Calculated properties

Formula & Symmetry & Case & Method & Result & expt. \\
\hline
CO$_2$ & R-3m, rhombohedral & - & SevenNet-0+D3(BJ) (machine-learned potential) & isotropic shear modulus μ (Hill approximation) 6.86 GPa; aggregate Young's modulus Y (VRH) 17.90 GPa; single-crystal elastic constant C11 29.52 GPa; single-crystal elastic constant C12 12.66 GPa; single-crystal elastic constant C13 4.86 GPa; single-crystal elastic constant C33 33.70 GPa & CO2 (solid, Pa-3): Young's modulus 13.12 GPa (80 K) \\
In$_4$NPAs$_2$ & P-4m2, tetragonal & - & GFN1-xTB (tight binding) & single-crystal elastic constant C11 91.18 GPa; single-crystal elastic constant C12 45.10 GPa; single-crystal elastic constant C13 49.16 GPa; single-crystal elastic constant C33 73.45 GPa; single-crystal elastic constant C44 -6.47 GPa & - \\
TiTaIrCo$_5$ & Pmm2, orthorhombic & - & PET-OMat-S (machine-learned potential) & average volume per atom 12 A^3/atom & - \\
CoRuNi$_2$Cu$_8$ & I4/mmm, tetragonal & - & optB88-vdW & net spin moment 0.2 μB per atom & - \\
ScAu6Zn & P4/mmm & - & DFT (PBEsol) & E$_{form}$ -0.3 eV atom⁻¹ & - \\
PbGeTe6 & P4/mmm & +2.4% biaxial strain in the (110) plane & r2SCAN meta-GGA & lattice constant a 6.309 Å; unit-cell parameter c 6.518 Å; density ρ 6.700 g/cm3; nearest-neighbor distance averaged over all atoms 3.154 Å; distance from tellurium to the closest atom in its first coordination shell 3.154 Å; maximum distance from Te to its first-shell neighbors 3.259 Å & - \\
Ba$_2$CdAuZn$_4$ & Pm, monoclinic & - & r2SCAN meta-GGA & density ρ 7.282 g/cm3; nearest-neighbor distance averaged over all atoms 2.817 Å; lattice constant a 5.004 Å; cell length b 7.031 Å; unit-cell parameter c 6.022 Å; interaxial angle β in the conventional cell 114.5 ° & - \\
fcc Ar & Fm-3m & at 2 GPa & r2SCAN+D3(BJ) & average volume per atom 29 A^3/atom & - \\
V4Re & I4/m & - & DFT (PBEsol) & E$_{form}$ -0.2 eV atom⁻¹ & - \\
Co$_4$ZnGaN$_2$ & P-6m2, hexagonal & - & r2SCAN+rVV10 & E$_{form}$ 0.0 eV atom⁻¹ & - \\
Ti$_2$Al$_7$ & Fmmm, orthorhombic & - & DFT (PBEsol) & bulk modulus B$_0$ 104 GPa & - \\
SnPtS$_4$ & Imma, orthorhombic & on the lattice of SnPtSe4 & HSE06 hybrid DFT & calculated lowest direct band-gap energy E$_{dir}$ 2.025 eV & - \\